Simulation summary

1. a-In–Ga–Zn–O with cation ratio In:Ga:Zn = 3:2:1, O atom (bonded to 2 In, 1 Ga and 1 Zn at 1.99 to 2.24 Å), quenched sample no. 4, free of defects: r2SCAN (remark: such values missed their lab check; a learned potential made the glass) ¹⁷O C_Q 2.26 MHz, quadrupolar asymmetry 0.25
2. gaseous AlF3(SMe2), name: (dimethyl sulfide)trifluoroaluminium: G0W0@ωB97X-D3(BJ)//ωB97X-D3(BJ) (remark: not checked against measurements) IE of occupied level 2, numbered from the top with degenerate levels merged 13.1 eV, IE of occupied level 3, numbered from the top with degenerate levels merged 13.9 eV, IE of occupied level 4, numbered from the top with degenerate levels merged 14.3 eV, IE of occupied level 5, numbered from the top with degenerate levels merged 14.3 eV, IE of occupied level 6, numbered from the top with degenerate levels merged 14.6 eV, IE of occupied level 7, numbered from the top with degenerate levels merged 14.9 eV
3. hydroxylated wurtzite ZnO(0001), with 5.6 bridging OH per nm², Cl atom (bonded to Si, and to Zn of the surface) of intact adsorbed SiH2Cl2, coverage 0.92 per nm²: HSE06 ΔSCF on r2SCAN+rVV10 geometries (remark: not checked against measurements; the slab has an unscreened polarization field; at best metastable, as a reacted form is lower; a bond of the surface opens) Cl 2p3/2 core-level shift (CLS) from the line of Cl bound to Si in gas-phase SiH₂Cl₂ -3.35 eV
4. orthorhombic ordered Mg₀.₅Zn₀.₅O in Pmc2₁, interstitial Ru atom (Ruᵢ), alloy with ordered site occupancies: r2SCAN with HSE06 band edges (remark: a lower state may be missing) upper limit of the stable charge-state range 4 e, lowest stable charge state 0.00 e
5. bixbyite indium sesquioxide in Ia3̄, Br dopant on an O site (BrO), charge +2, spin 1/2, about C1 symmetry, nucleus: In with 6 O at 2.08 to 2.30 Å, 2.3 Å from the atom with the most spin: HSE06 CQ(¹¹⁵In) 154 MHz, η_EFG 0.68, spin density integrated over the atom's Voronoi cell 0.000 electrons, atomic s spin population ρs (PAW sphere) -0.008 electrons, p contribution to the site's PAW-sphere spin magnetisation -0.003 electrons, d-orbital spin population in the atom's PAW sphere 0.010 electrons
6. cubic yttrium(III) oxide, Si dopant on an Y site (SiY), charge 0, spin 1/2, on the Y site with 6 O at a mean 2.28 Å, about C1 symmetry, nucleus: O with 4 Y at 2.21 to 2.30 Å, 4.17 Å from the atom with the most spin: r2SCAN on HSE06 geometries (remark: this charge is never the stable one; the sign means little, as η is near 1) eQV_zz/h at the ¹⁷O nucleus 0.88 MHz
7. hexagonal boron nitride, Mg–Mg defect pair (MgB–MgB), at the measured lattice, charge -1, spin 1/2, about C1 symmetry, nucleus: Mg with 4 N at 1.92 to 2.27 Å, part of the defect, 1.92 Å from the atom with the most spin: PBEsol on HSE06 geometries (remark: this charge is never the stable one; the isotropic part lacks core polarization) ²⁵Mg Fermi contact term a_iso 2.22 MHz, anisotropic ²⁵Mg hyperfine coupling constant b (A∥ = a + 2b) -1.42 MHz
8. reorganized amorphous Si₃N₄ network with fluorine and NH present, one impact of a neutral 50 eV Ar atom, incident at 75° from the normal, on a line that passes 0.80 Å from H 0.7 Å above the top and 1.53 Å from N at the top, slab at 0 K, depths below the host's highest atom, negative above it: r2SCAN molecular dynamics (remark: one trajectory, not a mean; a learned potential made the glass) kinetic energy of the substrate at t = 118.4 fs 11.26 eV, kinetic energy of the substrate at t = 279.3 fs 6.81 eV
9. the Σ97 (978)[11-2] symmetric tilt grain boundary in bcc Ta: PBEsol + Landauer transport (remark: the same calculation in r2SCAN missed its lab check; may depend on the cell's size) specific resistance 0.841 fΩ m², mean electron reflection probability 59.8 %, Landauer G/A 0.7102 ×10¹⁵ S/m²
10. reaction MoOCl₄* + SiCl₃* → MoOCl₃* + SiCl₄* on tetragonal MoSi₂(110) with a mixed Mo/Si termination: harmonic transition-state theory on RPBE//rev-vdW-DF2 log10 of the forward rate constant in s⁻¹ at 200 °C, per site at unit coverages 6.8, log10 of the forward rate constant in s⁻¹ at 300 °C, per site at unit coverages 7.8, log10 of the forward rate constant in s⁻¹ at 400 °C, per site at unit coverages 8.5, log10 of the reverse rate coefficient in s⁻¹ per surface site at 300 °C, for unit coverages of the reacting species 5.9
11. orthorhombic nickel monosilicide (NiSi) in Pnma, Be dopant on a Si site (BeSi): r2SCAN (remark: not checked against measurements) solution energy of Be relative to bulk Be and bulk Si 0.41 eV
12. amorphous gallium zinc oxide with an atomic Ga:Zn ratio of 1:1, Ga atom (bonded to 4 O at 1.81 to 1.92 Å) (the 6th highest in coupling of 6 such), quenched sample no. 3, free of defects: r2SCAN (remark: such values missed their lab check; a learned potential made the glass) ⁷¹Ga quadrupolar coupling constant C_Q -19.9 MHz, quadrupolar asymmetry 0.15
13. amorphous indium zinc oxide with an atomic In:Zn ratio of 1:5, In atom (neighbours O at 2.07, 2.17, 2.23, 2.41 and 2.45 Å; H at 1.78 Å; nearest metal Zn at 2.98 Å; 1.78 Å from the defect) at interstitial H (charge -1; as H on metal; nearest metals In at 1.8 Å, Zn at 2.7 Å, In at 2.8 Å, Zn at 2.9 Å and Zn at 2.9 Å): r2SCAN (remark: such values missed their lab check, which had only other elements; a learned potential made the glass; usually not the lowest form at this charge; includes a lasting rearrangement of the glass) QCC C_Q for In-115 -429 MHz, quadrupolar asymmetry 0.29
14. gaseous TaF4Cl, name: chlorotetrafluorotantalum: binary-encounter-Bethe (BEB) theory on G0W0 levels//ωB97X-D3(BJ) (remark: not checked against measurements) electron-impact ionization rate constant (Maxwellian EEDF, Te = 2 eV) 5e-17 m³/s, electron-impact ionization rate constant (Maxwellian EEDF, Te = 3 eV) 7.3e-16 m³/s, electron-impact ionization rate constant (Maxwellian EEDF, Te = 5 eV) 7.4e-15 m³/s, electron-impact ionization rate constant (Maxwellian EEDF, Te = 10 eV) 5.4e-14 m³/s
15. amorphous indium gallium oxide with an atomic In:Ga ratio of 1:5, In atom (with a share of the trapped electrons; neighbours O at 2.12, 2.14, 2.17 and 2.29 Å; nearest metal Ga at 2.66 Å; 1.8 Å from the defect) at an O vacancy (charge 0; the missing O was bonded to 1 In and 2 Ga; nearest metals Ga at 1.5 Å, In at 1.8 Å, Ga at 2.3 Å, Ga at 3.2 Å and Ga at 3.4 Å): HSE06 on r2SCAN geometries (remark: such values missed their lab check, which had only other elements; a learned potential made the glass) QCC C_Q for In-115 395 MHz, quadrupolar asymmetry 0.47
16. antipolar o-ZrO₂ (011) film (Pbca, freestanding, 8 cation layers thick), indices for (a, b, c) = (10.1, 5.3, 5.1) Å, 6 H₂O(ads) per 74 Å² on each side: r2SCAN+rVV10 (remark: not checked against measurements; some molecules are loosely bound and turn easily; sensitive to the arrangement of H; the k-mesh can miss a band edge) average bulk-based EA of the two surfaces 1.91 eV